Calculated properties

Crystal	Space group	Functional	Result
Ag8Ga	I4/mmm, #139	GFN1-xTB (tight binding)	shear modulus (Hill average) 17.30 GPa; Young's modulus (Hill average) 49.02 GPa; elastic constant C11 117.5 GPa; elastic constant C12 81.25 GPa; elastic constant C13 93.02 GPa; elastic constant C33 113.5 GPa
BaIrPdO6	P312	MACE-MPA-0 (machine-learned potential)	shear modulus (Hill average) 27.42 GPa; Young's modulus (Hill average) 74.26 GPa; elastic constant C11 142.7 GPa; elastic constant C12 80.91 GPa; elastic constant C13 55.92 GPa; elastic constant C33 107.9 GPa
HfTaRh2	P-1	PET-OMat-S (machine-learned potential)	shear modulus (Hill average) 53.42 GPa; Young's modulus (Hill average) 146.9 GPa; highest zone-centre vibration of the computed cell 198.0 cm⁻¹; Poisson's ratio (Hill average) 0.375; longitudinal speed of sound in a polycrystal 4.410 km/s; transverse speed of sound in a polycrystal 1.973 km/s
AuCrO2	Cmcm	MACE-MPA-0 (machine-learned potential)	shear modulus (Hill average) 51.59 GPa; Young's modulus (Hill average) 136.5 GPa; highest zone-centre vibration of the computed cell 562.5 cm⁻¹; Poisson's ratio (Hill average) 0.323; longitudinal speed of sound in a polycrystal 4.646 km/s; transverse speed of sound in a polycrystal 2.374 km/s